First-principles data

compound; symmetry; case; method; E(ε) − E(0) [meV atom⁻¹]; mean in-plane stress σ∥ (positive = tensile) [GPa]
InGa2Al3N6; P3m1, no. 156; under biaxial strain of -2.4% in the (11-20) plane, other dimensions fixed; MACE-MPA-0 (machine-learned potential); 16.98; -9.973